Compound	Space group	Functional	Computed energy band gap [eV]
TlGa2AlP4	Pm	LDA	0.6
ScVGa2	Pmmm	SCAN	0.0
Cs2CuInBr6	I4/mmm	GLLB-SC	1.7
FeNi3GaAl3	P4mm	PBE	0.0